First-principles data

[r²SCAN+rVV10] p(2×2)-O on Ru(0001) at a quarter monolayer in hcp hollows, band of the rock of CH3 bonded to N (mixed with the antisymmetric N-C stretch of CH3 bonded to N; the 2nd highest in wavenumber of 3 such; 2 modes per cell) at the reacting site after the step SiMe3(NMe2) → SiMe3* + NMe2*, in-plane cell area of 1.0 nm² (remark: such values missed their lab check in r2SCAN+rVV10; the product may have lower forms): intensity-weighted harmonic frequency ΣI_iω_i/ΣI_i = 1131 1/cm
[GGA-PBEsol] (101) surface of α-cristobalite SiO2 with 4.9 Q³ silanols/nm², band of the Si-O stretch of OH bonded to Hf and Si (one mode per cell) at the reacting site after the step Hf-O-H* + ZrCl4 → Hf-O-ZrCl3* + HCl (earlier: HfCl4 binds at O-H and loses Cl as HCl, then H2O replaces the grafted group's Cl with OH, releasing HCl (three times)), in-plane cell area of 1.6 nm² (remark: such values missed their lab check in r2SCAN+rVV10; the product may have lower forms; less sure, as it couples to atoms that were held): harmonic vibrational frequency = 802 1/cm